DFT results

When Co$_3$Ge$_2$Sc in P6/mmm, No. 191 is calculated with DFT (r2SCAN), the avg. Bader vol. (Sc) is 11.4 Å^3, the avg. Bader vol. (Co) is 13.7 Å^3 and the avg. Bader vol. (Ge) is 14.8 Å^3.
When ISe$_8$Ta$_2$ in I422, No. 97 is calculated with r2SCAN+rVV10, the avg. Bader vol. (Ta) is 13.0 Å^3, the avg. Bader vol. (Se) is 27.7 Å^3 and the avg. Bader vol. (I) is 42.7 Å^3.
We ran DFT (r2SCAN) on AlAu$_2$Sn in R$\bar{3}$m, No. 166 and found that its avg. Bader vol. (Au) is 25.3 Å^3, its avg. Bader vol. (Al) is 6.7 Å^3 and its avg. Bader vol. (Sn) is 21.1 Å^3.
When HgIn2Se3S in P1 is calculated with r2SCAN+rVV10, the avg. Bader vol. (Hg) is 26.1 Å^3, the avg. Bader vol. (In) is 20.5 Å^3, the avg. Bader vol. (Se) is 32.6 Å^3 and the avg. Bader vol. (S) is 29.8 Å^3.
When CGa$_2$La$_6$ in P2$_1$/c, No. 14 is calculated with DFT (r2SCAN), the avg. Bader vol. (La) is 29.6 Å^3, the avg. Bader vol. (Ga) is 36.5 Å^3 and the avg. Bader vol. (C) is 17.7 Å^3.
When C14H12O8Zn2 in I41/a is calculated with r2SCAN+rVV10, the avg. Bader vol. (Zn) is 11.1 Å^3, the avg. Bader vol. (H) is 6.9 Å^3, the avg. Bader vol. (C) is 6.4 Å^3 and the avg. Bader vol. (O) is 16.7 Å^3.
When MgRh$_4$Sc$_3$ in R$\bar{3}$m, No. 166 is calculated with DFT (r2SCAN), the avg. Bader vol. (Sc) is 9.9 Å^3, the avg. Bader vol. (Mg) is 5.4 Å^3 and the avg. Bader vol. (Rh) is 23.3 Å^3.
We ran DFT (r2SCAN) on EuZr4(PO4)6 in R-3 and found that its avg. Bader vol. (Eu) is 21.0 Å^3, its avg. Bader vol. (Zr) is 10.1 Å^3, its avg. Bader vol. (P) is 2.7 Å^3 and its avg. Bader vol. (O) is 16.9 Å^3.
When AlMo$_4$O$_{16}$Rb$_5$ in P1, No. 1 is calculated with DFT (r2SCAN), the avg. Bader vol. (Rb) is 25.9 Å^3, the avg. Bader vol. (Al) is 3.7 Å^3, the avg. Bader vol. (Mo) is 11.4 Å^3 and the avg. Bader vol. (O) is 19.3 Å^3.
We ran DFT (r2SCAN) on AuCo$_2$La$_6$ in Immm, No. 71 and found that its avg. Bader vol. (La) is 28.2 Å^3, its avg. Bader vol. (Co) is 22.2 Å^3 and its avg. Bader vol. (Au) is 38.2 Å^3.
We ran DFT (r2SCAN) on Pd7ZnP2Te2 in I4/mmm and found that its avg. Bader vol. (Pd) is 17.2 Å^3, its avg. Bader vol. (Zn) is 11.7 Å^3, its avg. Bader vol. (P) is 16.3 Å^3 and its avg. Bader vol. (Te) is 26.1 Å^3.
We ran DFT (r2SCAN) on AuErIn in P$\bar{6}$2m, No. 189 and found that its avg. Bader vol. (Er) is 16.4 Å^3, its avg. Bader vol. (Au) is 27.8 Å^3 and its avg. Bader vol. (In) is 22.3 Å^3.
When spinel Lu$_2$MnS$_4$ is calculated with DFT (r2SCAN), the avg. Bader vol. (Lu) is 13.6 Å^3, the avg. Bader vol. (Mn) is 14.9 Å^3 and the avg. Bader vol. (S) is 29.9 Å^3.
We ran DFT (r2SCAN) on Bi$_2$O$_8$TaY in Cmmm, No. 65 and found that its avg. Bader vol. (Y) is 12.9 Å^3, its avg. Bader vol. (Bi) is 15.2 Å^3, its avg. Bader vol. (Ta) is 9.3 Å^3 and its avg. Bader vol. (O) is 14.8 Å^3.
We ran DFT (r2SCAN) on Mg$_6$SrZn$_3$ in P2$_1$/m, No. 11 and found that its avg. Bader vol. (Sr) is 21.8 Å^3, its avg. Bader vol. (Mg) is 11.4 Å^3 and its avg. Bader vol. (Zn) is 43.9 Å^3.
When CaGa$_5$Ni in P4/mmm, No. 123 is calculated with DFT (r2SCAN), the avg. Bader vol. (Ca) is 12.3 Å^3, the avg. Bader vol. (Ni) is 14.5 Å^3 and the avg. Bader vol. (Ga) is 18.8 Å^3.
We ran DFT (r2SCAN) on CaY2Zn4Si4 in Immm and found that its avg. Bader vol. (Ca) is 13.4 Å^3, its avg. Bader vol. (Y) is 16.4 Å^3, its avg. Bader vol. (Zn) is 17.1 Å^3 and its avg. Bader vol. (Si) is 22.6 Å^3.
When AsPd$_2$SnSr in P4/nmm, No. 129 is calculated with DFT (r2SCAN), the avg. Bader vol. (Sr) is 19.1 Å^3, the avg. Bader vol. (Pd) is 22.3 Å^3, the avg. Bader vol. (Sn) is 24.3 Å^3 and the avg. Bader vol. (As) is 21.6 Å^3.
When CaF$_8$Li$_2$Pb in I$\bar{4}$, No. 82 is calculated with DFT (r2SCAN), the avg. Bader vol. (Li) is 3.1 Å^3, the avg. Bader vol. (Ca) is 11.1 Å^3, the avg. Bader vol. (Pb) is 11.8 Å^3 and the avg. Bader vol. (F) is 14.0 Å^3.
When RuSeS in Fdd2 is calculated with DFT (r2SCAN), the avg. Bader vol. (Ru) is 14.6 Å^3, the avg. Bader vol. (Se) is 18.8 Å^3 and the avg. Bader vol. (S) is 17.4 Å^3.
We ran r2SCAN+rVV10 on AlLa$_2$Te in Cmcm, No. 63 and found that its avg. Bader vol. (La) is 26.5 Å^3, its avg. Bader vol. (Al) is 33.1 Å^3 and its avg. Bader vol. (Te) is 42.2 Å^3.
We ran r2SCAN+U+rVV10 on Tl2Fe(CO3)2 in C2/m and found that its avg. Bader vol. (Tl) is 25.5 Å^3, its avg. Bader vol. (Fe) is 9.3 Å^3, its avg. Bader vol. (C) is 3.4 Å^3 and its avg. Bader vol. (O) is 13.6 Å^3.
We ran DFT (r2SCAN) on RhSc$_3$Zn in Cmcm, No. 63 and found that its avg. Bader vol. (Sc) is 14.2 Å^3, its avg. Bader vol. (Rh) is 29.9 Å^3 and its avg. Bader vol. (Zn) is 22.7 Å^3.
When C8H18Cl4Si2 in P-1 is calculated with r2SCAN+rVV10, the avg. Bader vol. (Si) is 8.6 Å^3, the avg. Bader vol. (C) is 9.6 Å^3, the avg. Bader vol. (H) is 7.1 Å^3 and the avg. Bader vol. (Cl) is 33.5 Å^3.